Calculated properties

Compound & Symmetry & Method & Result \\
\hline
RuP3 & P-1 & r2SCAN & mean atoms-in-molecules (AIM) charge on Ru 0.19 e; mean atoms-in-molecules (AIM) charge on P -0.06 e \\
Hf8Zr3 & R-3m & r2SCAN & reflectivity (450 nm) 46 %; reflectivity (550 nm) 50 %; reflectivity (633 nm) 59 %; reflectivity (650 nm) 60 % \\
NaAgPuCl6 & P-31c & r2SCAN+rVV10 & effective mass of electrons in the (001) plane 21 m₀ \\
tetragonal K2TeI2Cl4 & I4/m, No. 87 & r2SCAN+rVV10 & computed band gap 2.05 eV \\